Calculated properties

GGA-PBEsol run on monoclinic ordered Si0.5Ge0.5 in P2_1/m, No. 11 finished: electron effective mass = 0.26 m0
PBE+D3(BJ) run on hexagonal ordered W0.5Mo0.5Se2 in P-6m2, No. 187 finished: volume per atom = 19.8 Å³ per atom
PBE+D3(BJ) run on Au2AgIn2 in P3m1, +3% biaxial strain in the (0001) plane finished: (0001) out-of-plane strain = -4.114 %
GGA-PBEsol run on orthorhombic CaCdPtSn in Amm2, No. 38, (010)-plane biaxial strain: -1.5% finished: lattice parameter a = 7.651 angstrom, lattice constant b = 4.430 angstrom, c-axis lattice parameter = 10.17 angstrom, mass density = 8.986 g/cc, average nearest-neighbor distance = 2.779 angstrom, smallest first-neighbour distance of tin = 2.684 angstrom
GGA-PBE run on alpha-germanium(II) telluride finished: lowest optical-branch frequency at the BZ center (negative for an imaginary mode) = 94.61 cm^-1
GGA-PBEsol run on B2 caesium bromide, (110)-plane biaxial strain: +2.4% finished: E(ε) − E(0) = 3.618 meV atom⁻¹, average in-plane stress (tensile positive) = 0.619 GPa
GGA-PBEsol run on CuPt-ordered GaP0.5As0.5 finished: electron effective mass = 0.08 m0
PET-OMAD-S (machine-learned potential) run on YGaPSb in Pmm2 (remark: without LO-TO splitting) finished: maximum zone-center phonon frequency (no LO-TO splitting) = 301 cm^-1
GGA-PBE run on tetragonal ordered Si0.5Ge0.25Sn0.25 in P-4m2, No. 115, ε_[110] = +0.8%, uniaxial finished: mean transverse normal strain = -0.211 %
GGA-PBEsol run on monoclinic BiGe2SbTe5 in Cm, No. 8, (001)-plane biaxial strain: -0.8% finished: lattice parameter a = 13.33 angstrom, lattice constant b = 5.993 angstrom, c-axis lattice parameter = 9.425 angstrom, mass density = 6.830 g/cc, average nearest-neighbor distance = 2.850 angstrom, smallest first-neighbour distance of tellurium = 2.735 angstrom
r²SCAN run on monoclinic AlCdClS2 in P2/m, No. 10 finished: volume per atom = 22.9 Å³ per atom
PET-OMAD-S (machine-learned potential) run on orthorhombic AsCuK2 in Cmcm, No. 63 finished: lowest optical-branch frequency at the BZ center (negative for an imaginary mode) = 53.27 cm^-1